Simulation summary

compound; system; functional; remark; result
dissociative electron attachment to gas-phase BF2(NH2) forming NH2⁻ and BF2; -; ωB97M-V//ωB97X-D3(BJ); not checked against measurements; Eth (thermochemical, 0 K) 5.23 eV
amorphous In-Ga-Zn oxide (In:Ga:Zn = 2:1:1); Zn atom (bonded to 3 O at 1.87 to 2.03 Å), defect-free, quenched sample 2; HSE06 on r²SCAN geometries; "such values missed their lab check; a learned potential made the glass"; nuclear quadrupole coupling constant C_Q of ⁶⁷Zn 47.9 MHz
a-InGaZnO (In:Ga:Zn = 1:1:2); "O atom (neighbours Zn at 1.83 Å (which has 3 O), Ga at 1.85 Å (4 O), Zn at 1.95 Å (5 O); 3.48 Å from the defect) at an O vacancy (charge +2; the missing O was bonded to 1 Ga and 2 Zn; nearest metals Zn at 2.4 Å, Zn at 2.5 Å, Ga at 3.0 Å, Zn at 3.6 Å and Zn at 3.6 Å)"; r²SCAN with a full core hole; "such values missed their lab check; a learned potential made the glass"; "shift in the O K-edge absorption threshold with respect to the same atom without the defect -0.41 eV; O K-edge NEXAFS centroid shift referenced to the same atom without the defect 0.19 eV"
amorphous InZnO_x (In/Zn = 1/2); "O atom (neighbours Zn at 2.00 Å (which has 4 O), Zn at 2.07 Å (4 O), In at 2.13 Å (3 O), In at 2.22 Å (5 O); 5.96 Å from the defect) at an O vacancy holding one H (charge 0; as H on metal; the missing O was bonded to 4 Zn; nearest metals Zn at 1.7 Å, Zn at 1.8 Å, Zn at 2.3 Å, Zn at 3.2 Å and Zn at 3.4 Å)"; HSE06 on r²SCAN geometries; "not checked against measurements; a learned potential made the glass; this form is never the stable one in HSE06"; "oxygen-17 isotropic hyperfine coupling (HFC) -52.7 MHz; principal ¹⁷O hyperfine coupling constant of smallest magnitude -39.6 MHz; intermediate-magnitude principal value of the ¹⁷O hyperfine tensor -40.3 MHz; ¹⁷O hyperfine principal value (largest in magnitude) -78.1 MHz"
free-standing (01-11) film of 6 cation layers cut from hexagonal (P-3m1) La2O3; 3.9 × 3.9 × 6.1 Å cell setting, 2×1 lateral supercell, uptake of 1 NH3 per 55 Å² of each surface; r²SCAN+rVV10; not checked against measurements; "average surface M–O_5c bond length 2.64 Å; avg. Bader charge of surface O (CN = 5) -1.41 e; average bond length d_avg between surface OH and its 3 coordinating cations 2.59 Å; average q_Bader of surface OH bound to 3 cations -0.78 e"
In–N bond cleavage in In(OH)2(H2O)-NHIn(OH)2(H2O) (a cluster model of InN) by F⁻ in aqueous solution; 3 extra explicit H2O, [etchant] = 1 M, incoming ligand coordinates to the metal first; ωB97M-V/SMD//B3LYP-D4; "this method missed its lab check; includes the metal's uptake of water; the metal may hold too few waters; forms with a further bridge, which can be much lower, were left out"; "Gibbs free energy of association of the separated reactants into the reactant complex at 25 °C -9.2 kJ mol⁻¹; free energy of the In–F bond-forming transition state TS1 relative to the isolated reactants at 25 °C 13.0 kJ mol⁻¹; relative Gibbs energy ΔG of the intermediate (bond uncleaved, incoming non-water group bound to the metal, 25 °C, separated reactants as zero) -33.2 kJ mol⁻¹; Gibbs energy of the In–N cleavage transition state (TS2) at 25 °C measured from the reactants at infinite separation 38.1 kJ mol⁻¹; Gibbs free energy of the product complex relative to the separated reactants at 25 °C -7.2 kJ mol⁻¹"
a-InGaZnO (In:Ga:Zn = 10:1:1); "In atom (neighbours O at 2.13, 2.19, 2.20, 2.23 and 2.26 Å; H at 1.92 Å; nearest metal In at 3.22 Å; 1.92 Å from the defect) at an O vacancy holding one H (charge +1; as H on metal; the missing O was bonded to 2 In, 1 Ga and 1 Zn; nearest metals In at 2.1 Å, Zn at 2.2 Å, In at 2.2 Å, Ga at 2.4 Å and In at 3.6 Å)"; LAK on r²SCAN geometries; "such values missed their lab check, which had only other elements; a learned potential made the glass"; "indium-115 quadrupolar coupling C_Q 125 MHz; electric-field-gradient (EFG) asymmetry η 0.67"
InGaZnO4 in a low-density amorphous state at 4.75 g/cm³; O atom (bonded to 1 In, 1 Ga and 1 Zn at 1.86 to 2.02 Å), undefected host, quenched structure no. 7; LAK on r²SCAN geometries; "such values missed their lab check; a learned potential made the glass"; oxygen-17 quadrupolar coupling C_Q 4.46 MHz
bare W(110); "reaction SiMe3(NMe2) → C5H14NSi* + H* (by C-H scission; SiMe3(NMe2) = (dimethylamino)trimethylsilane), 1.13 nm² cell"; r²SCAN+rVV10; this method missed its lab check on barriers; "activation energy from the adsorbed state 0.32 eV; energy of the transition state with respect to the separated reactants -1.06 eV"
gas-phase reaction Si3H8 → Si2H6 + SiH2; -; optB88-vdW//PBE0-D3(BJ); not checked against measurements; enthalpy of reaction at 298 K 227.2 kJ mol⁻¹
CF on am-HfO2 with a surface OH concentration of 6.7×10¹⁴ cm⁻²; coverage 0.84 per nm², reacted: split into CO (with O from the surface, on Hf) and F (on Hf), 1 C-F bond opened; ωB97M-V//r²SCAN+rVV10; "not checked against measurements; one small patch, and a learned potential made the glass; other products may be lower"; E_ads for reactive adsorption from the gas phase (negative if exothermic) -2.90 eV
S_i (within the layer) in free-standing single-layer GaS; -; HSE06; "one charge is never the lowest in HSE06 (negative U); such values missed their lab check"; "(+2/+1) CTL above the VBM 0.00 eV; (+2/+1) CTL below the CBM 3.24 eV; (+2/+1) charge transition level relative to the vacuum level -6.77 eV; (+1/0) CTL above the VBM -0.04 eV; (+1/0) CTL below the CBM 3.27 eV; (+1/0) charge transition level relative to the vacuum level -6.81 eV"